Calculated properties

| compound | system | theory | remark | reaction energy for uptake of the ligand [eV] |
|---|---|---|---|---|
| HfF4(100) | reaction Hf(C2H5)3* + F* + C2H6(g) → Hf(C2H5)4* + HF(g) at a top Hf atom (originally bonded to 6 F), 1.52 nm² cell | ωB97M-V//r²SCAN+rVV10 | not checked against measurements | 4.47 |
| (-111)-oriented β-ZrF<sub>4</sub> surface | reaction Zr(CH3)* + F* + CH4(g) → Zr(CH3)2* + HF(g) at a top Zr atom (originally bonded to 6 F), 1.80 nm² slab cell | rev-vdW-DF2//r²SCAN+rVV10 | not checked against measurements | 2.83 |
| fivefold-coordinated site on GaF<sub>3</sub>(01-12) | reaction Ga* + F* + HCl(g) → GaCl* + HF(g) at a top Ga atom (originally bonded to 5 F), 2.01 nm² slab cell | ωB97M-V//r²SCAN+rVV10 | not checked against measurements; a state may be metastable | -0.08 |
| amorphous HfO<sub>2</sub> film surface carrying 6.7 fluorine atoms per nm² | reaction Hf* + PMe3(g) → Hf(PMe3)* at a top Hf atom (originally bonded to 5 F and 1 O), 1.19 nm² slab cell | rev-vdW-DF2//r²SCAN+rVV10 | not checked against measurements; a state may be metastable; one patch of a glass that a learned potential made; the surface is metastable, as it has a lower form | -1.07 |
| fluorinated α-Al2O3(0001), with 15.3 F per nm² | reaction AlI2* + F* + HI(g) → AlI3* + HF(g) at a top Al atom (originally bonded to 3 O and 3 F), 1.37 nm² cell | rev-vdW-DF2//r²SCAN+rVV10 | not checked against measurements | 0.87 |
| α-AlF3(01-12) with one added AlF3 unit | reaction Al(NMe3)* + NMe3(g) → Al(NMe3)2* at the added Al atom (originally bonded to 5 F), 1.92 nm² cell | rev-vdW-DF2//r²SCAN+rVV10 | not checked against measurements; a state may be metastable | -0.87 |
| clean (10-10)-oriented slab of wurtzite ZnO | reaction Zn* + Htfac(g) → Zn(tfac)* + H* (on O) (tfac = trifluoroacetylacetonate) at a top Zn atom (originally bonded to 3 O), 1.34 nm² slab cell | rev-vdW-DF2//r²SCAN+rVV10 | not checked against measurements | -2.06 |
| m-ZrO<sub>2</sub>(-111) fluorinated to 18.0 F per nm² | reaction ZrH* + F* + H2(g) → ZrH2* + HF(g) at a top Zr atom (originally bonded to already come out onto the surface, 6.4 Å from its site, and has 6 F), rebuilt surface geometry, in-plane cell area 1.33 nm² | RPBE//r²SCAN+rVV10 | not checked against measurements; includes a rearrangement of the surface; the surface has many rebuilt forms, and lower ones may exist; the surface is metastable, as it has a lower form | 1.38 |